Computed values

[HSE06] m-HfO2, Li interstitial neighboring a Ca-on-Hf substitution (Li_i–Ca_Hf), charge 0, spin 1/2, about C1 symmetry, nucleus: Ca with 7 O at 2.21 to 2.41 Å and 1 Li at 2.34 Å, part of the defect, 2.36 Å from the atom with the most spin (remark: this charge is never the stable one; the isotropic part lacks core polarization): smallest-magnitude principal value of the ⁴³Ca hyperfine tensor = -0.86 MHz, Ca-43 hyperfine principal value with the intermediate modulus = -0.90 MHz, ⁴³Ca hyperfine tensor eigenvalue of largest absolute value = -5.95 MHz